{"compound": "polar orthorhombic (Pca21) ZrO2 with La on 9.38% of the cation sites and V on 9.38% of the cation sites", "system": "stress-free, one quasi-random Zr26La3V3O64 cell, uniform polarization reversal with the polar and spacer layers swapping roles", "method": "PBEsol", "remark": "the same calculation in r2SCAN+rVV10 missed its lab check; the polar phase is strongly distorted; real films switch at far lower fields", "homogeneous-switching coercive field from the path's steepest slope, forward [MV/cm]": 4.7, "intrinsic Ec from the steepest slope of the path (backward) [MV/cm]": 5.4}
{"compound": "In-Ga-O in the amorphous phase (In:Ga at. ratio 3:1)", "system": "O atom (bonded to 3 In and 1 Ga; 3.09 Å from the defect) at an O vacancy (charge 0; the missing O was bonded to 2 In and 1 Ga; nearest metals In at 1.6 Å, Ga at 1.6 Å, In at 2.3 Å, In at 3.2 Å and Ga at 3.5 Å)", "method": "LAK on r²SCAN geometries", "remark": "such values missed their lab check; a learned potential made the glass; the sign means little, as η is near 1", "¹⁷O NMR quadrupolar coupling parameter C_Q [MHz]": -1.35}
{"compound": "sapphire (Al2O3)", "system": "Mg–Hf defect pair (MgAl–HfAl), charge 0, atom: Hf with 6 O at 1.95 to 2.15 Å, part of the defect", "method": "r²SCAN ΔSCF", "remark": "such values missed their lab check, which had only other elements; the frozen core may make Hf's shifts 10 to 20% too large", "Hf 4f BE shift referenced to the hafnium-on-aluminum defect with charge +1 [eV]": -0.52, "initial-state contribution to the Hf 4f core-level shift relative to substitutional Hf on the Al site in charge state +1 [eV]": -0.52, "final-state relaxation contribution to the Hf 4f BE shift (reference: Hf on the Al sublattice at charge +1) [eV]": 0.00}
{"compound": "pre-reactive complex in the gas-phase reaction of TaBr5 with CH3CH(CH3)OH forming Ta(CH3CH(CH3)O)Br4 and HBr", "system": "singlet", "method": "ωB97X-D3(BJ)", "H-Br internuclear distance for the bond formed in going from reactants to products [Å]": 2.70, "Mayer bond index of the H-Br bond that the reaction creates": 0.00}
{"compound": "pristine palladium (111) substrate", "system": "C atom (in C2H5; bonded to 3 H and C; one of 2 alike) of reacted GaEt3 (split into C2H5Ga (on Pd) and 2 × C2H5 (on Pd)), coverage 0.95 per nm²", "method": "r²SCAN ΔSCF on r²SCAN+rVV10 geometries", "remark": "not checked against measurements; other products may be lower", "C 1s CLS (reference: C bonded to 3 H and C in gas-phase Et3Ga, work function φ of the adsorbate-free surface added) [eV]": -1.07, "initial-state part of the C 1s shift (relative to C bonded to 3 H and C in gaseous GaEt3, after adding the adsorbate-free surface's work function) [eV]": 1.31, "final-state (screening) part of the C 1s shift (relative to C bonded to 3 H and C in gaseous GaEt3, after adding the adsorbate-free surface's work function) [eV]": -2.38}
{"compound": "β-Si3N4", "system": "Mg–Hf defect pair (MgSi–HfSi), charge -1, spin 1/2, about Cs symmetry, nucleus: Si with 4 N at 1.64 to 1.77 Å, 3.43 Å from the atom with the most spin, mean of 2 alike", "method": "DD-PBE0 on HSE06 geometries", "remark": "the isotropic part lacks core polarization", "A_iso(²⁹Si) [MHz]": 3.58, "²⁹Si dipolar hyperfine coupling T (A∥ = a_iso + 2T) [MHz]": -0.49}
{"compound": "O-doped GaSb (F-43m, 5.5×10²⁰ cm⁻³, 3.12% of Sb sites substituted)", "system": "periodic array of neutral dopants, at the undoped r2SCAN+rVV10 lattice, site symmetry 3m, no spin-orbit coupling", "method": "LAK on r²SCAN geometries", "remark": "not checked against measurements; another form is close in energy, and other methods may prefer it; its carriers are neither clearly free nor bound", "L-valley offset from the conduction band edge in the undoped material [eV]": 0.126, "height of the valley at 0.81 of the Γ-to-X distance above the bottom of the conduction band in the pure host [eV]": 0.455}
{"compound": "SiH3SiH2SiH2* on CoSi2(111) (Si-terminated) with 5.4 Co per nm² pre-adsorbed", "system": "1.12 nm² cell", "method": "rev-vdW-DF2", "remark": "an adsorbate has partly split", "nearest-neighbour Si_ads–Co_surf distance [Å]": 2.21, "shortest bond from adsorbate Si to surface Si [Å]": 2.73, "nearest-neighbour H_ads–Co_surf distance [Å]": 1.52, "longest Si-H bond length in the adsorbate [Å]": 1.83, "largest Si-Si bond length inside the adsorbate [Å]": 2.86}
{"compound": "MoP", "space_group": "P-6m2", "system": "free-standing 3.02 nm thick (0001) film, 19 atomic layers, both faces Mo-terminated, with 5.5 N atoms/nm² adsorbed in an ordered layer on the top face", "method": "PBEsol on rescaled r²SCAN geometries", "remark": "this method missed its lab check on elements' work functions", "(Φ_top + Φ_bottom)/2 [eV]": 4.52}
{"compound": "amorphous In-Ga-Zn oxide (In:Ga:Zn = 1:3:2)", "system": "O atom (neighbours Ga at 1.84 Å (which has 4 O), Ga at 1.88 Å (4 O), Ga at 1.98 Å (5 O), In at 2.53 Å (6 O); 2.4 Å from the defect) at an O vacancy (charge +2; the missing O was bonded to 1 In, 2 Ga and 1 Zn; nearest metals In at 2.1 Å, Zn at 2.3 Å, Ga at 2.4 Å, Ga at 2.4 Å and In at 2.8 Å)", "method": "r²SCAN with a full core hole", "remark": "such values missed their lab check; a learned potential made the glass", "change in oxygen K-edge X-ray absorption onset energy from that of the same atom without the defect [eV]": 0.43, "O K-edge XAS centroid shift vs. the same atom in the defect-free structure [eV]": -0.51}
{"compound": "amorphous multicomponent oxide with In, Ga and Zn cations in a mole ratio of 1:4:1", "system": "Ga atom (bonded to 5 O at 1.86 to 2.06 Å), defect-free, quenched sample 4", "method": "HSE06 on r²SCAN geometries", "remark": "such values missed their lab check; a learned potential made the glass", "⁷¹Ga quadrupolar coupling constant C_Q [MHz]": -12.8}
{"compound": "protonolysis reaction Zn(C2H5)(NH2)(g) + NH3(g) → Zn(NH2)2(g) + C2H6(g)", "method": "r²SCAN-D4//ωB97X-D3(BJ)", "remark": "the same calculation in ωB97M-V missed its lab check on activation energies", "enthalpic barrier at 298 K from infinitely separated reactants along the singlet reaction path [kJ mol⁻¹]": 90.4}
{"compound": "Si–O bond cleavage by HF in the low-k organosilicate cluster model Si(CH3)(OH)2-OSiH3 in aqueous solution", "system": "no further explicit waters, etchant at 1 mol/L, associative path", "method": "LC-ωPBE-D3(BJ)/SMD//B3LYP-D4", "remark": "this method missed its lab check", "ΔG‡ at 25 °C (maximum rise in G from the reactants or any prior minimum) [kJ mol⁻¹]": 98.8, "log10 of the pseudo-first-order Eyring rate constant per bond in s⁻¹ at 25 °C and 1 mol/L etchant": -4.5}
{"compound": "(101) ZnF2 surface", "system": "reaction Zn* + F* + CH4(g) → Zn(CH3)* + HF(g) at a top Zn atom (originally bonded to 5 F), 1.32 nm² cell", "method": "rev-vdW-DF2//r²SCAN+rVV10", "remark": "not checked against measurements", "reaction energy of the ligand uptake step [eV]": 1.80}
{"compound": "pristine (111) facet of Ag", "system": "ordered monolayer of the alkyne C10H18 (R-C≡CH → RCC* + ½ H2, R = octyl), 5.56 molecules per nm², 2 per cell", "method": "rev-vdW-DF2", "remark": "not checked against measurements", "SAM formation energy per molecule vs the unfunctionalized surface and gas-phase precursor (negative if exothermic) [eV]": -0.68, "area-normalised energy of reaction between the uncoated substrate and the vapour (negative when exothermic) [eV/nm²]": -3.8, "substrate work function before coating [eV]": 4.77}
{"compound": "NbC", "space_group": "Fm-3m", "system": "Ga on Nb's site", "method": "PBEsol on r²SCAN geometries", "remark": "not checked against measurements; the ideal crystal is unstable in this method", "defect formation energy of dissolved Ga, chemical potentials fixed by bulk Ga and bulk Nb [eV]": 4.06}
{"compound": "TiB2", "space_group": "P6/mmm", "system": "dissolved V, rich limits set by the pure elements or spontaneous vacancies, ignoring other compounds", "method": "r2SCAN", "remark": "not checked against measurements; may not be converged with the cell's size; this route is in doubt", "Ti-rich equilibrium activation enthalpy of interstitial diffusion, with its most stable site as the zero of energy [eV]": 9.64, "B-rich equilibrium activation enthalpy of interstitial diffusion, with its most stable site as the zero of energy [eV]": 13.01}
{"compound": "amorphous multicomponent oxide with In, Ga and Zn cations in a mole ratio of 2:1:3", "system": "O atom (bonded to 2 In and 2 Zn; to 3 In and 1 Zn without the defect; 2.03 Å from the defect) at an O vacancy (charge +2; the missing O was bonded to 1 In and 3 Zn; nearest metals Zn at 1.9 Å, Zn at 2.1 Å, In at 2.5 Å, Zn at 2.6 Å and Zn at 3.1 Å)", "method": "r2SCAN", "remark": "not checked against measurements; a learned potential made the glass; without the cell's charged background, about 0.2 eV higher per unit of positive charge; with the core hole its sign may differ", "O 1s binding energy shift in the initial-state approximation, relative to the O mean in the pristine film [eV]": 0.23, "ΔEB(O 1s, initial state) with respect to the same site in the defect-free cell [eV]": 0.27}
{"compound": "o-HfO2", "space_group": "Pca21", "system": "Si–Sc defect pair (SiHf–ScHf), charge -1, C1 symmetry", "method": "r2SCAN", "remark": "the structure may be metastable in r2SCAN", "⟨d(Si–O)⟩ over 3 O neighbors of the defect Si [Å]": 1.683, "total magnetic moment (spin contribution) [μ_B]": 0}
{"compound": "Ge", "space_group": "Fd-3m", "system": "interstitial Ge at the perfect screw dislocation, Burgers vector 1/2⟨110⟩, line along ⟨110⟩, core structure: glide set, reconstructed with a double period, one defect per 16.1 Å of line", "method": "r2SCAN", "V_rel in bulk (charge state 0) [Å³]": 23.7}
{"compound": "monoclinic ZrO2, space group P21/c, with Ga on 9.38% and V on 9.38% of cation sites", "system": "stress-free, one quasi-random Zr26Ga3V3O64 cell", "method": "HSE06 on r²SCAN+rVV10 geometries", "remark": "not checked against measurements", "calculated energy gap (counting any defect levels) [eV]": 3.56}
{"compound": "TiN(111), with a full layer of NH in the places of the next N", "system": "Al atom (in C4H10AlO; bonded to O and C, and to 2 N of the surface) of the adsorbed product of the step N-H* + AlMe2(OiPr) → N-AlMe(OiPr)* + CH4, coverage 1.08 per nm²", "method": "RPBE ΔSCF on r²SCAN+rVV10 geometries", "remark": "not checked against measurements; an idealized termination; the product may have lower forms; the hole is probably overscreened in this small cell", "core-level Al 2p3/2 binding-energy shift (relative to Al bonded to O and 2 C in gaseous AlMe2(OiPr), after adding the adsorbate-free surface's work function) [eV]": -3.62}
{"compound": "gaseous Pd(NH2)(acac)⁺", "system": "doublet, cation of: (acetylacetonato)(amido)palladium", "method": "ωB97X-D3(BJ)", "Pd–N distance [Å]": 1.933, "center-to-ligand d_min(Pd–O) [Å]": 1.918, "longest Pd–O distance from the central atom to a ligand [Å]": 1.938, "narrowest N–Pd–O angle [deg]": 87, "largest N–Pd–O bond angle [deg]": 177, "O–Pd–O angle [deg]": 96}
{"compound": "Sr-doped polar orthorhombic Hf0.5Zr0.5O2 (Pca2₁) with Sr on 3.12% of cation sites and charge-compensating vacancies on 1.56% of O sites", "system": "clamped to the polar phase's (001) plane at +1% biaxial strain, in its own lowest orientation, one quasi-random Zr16Hf15SrO63 cell", "method": "r2SCAN", "remark": "not checked against measurements", "energy relative to the polar orthorhombic Pca2_1 film [meV per formula unit]": -5.4}